Q: What does PBEsol (partly with r²SCAN force constants) + T-matrix and Boltzmann transport give for La_C in 4H-SiC in #186 (4H polytype, hexagonal (h) C site, charge -1, La relaxed off the site, no free-carrier scattering, 1e20 defects/cm³, 300 K, relaxation-time approximation) (remark: the same calculation in r2SCAN missed its lab check on dopants that give free carriers; the defect's scattering is probably a little low; from a small supercell, whose images affect the defect strongly)?
A: The ν at 50% cumulative κL is 2.3 THz and the phonon mean-free-path threshold below which 50% of heat conduction occurs is 440 nm.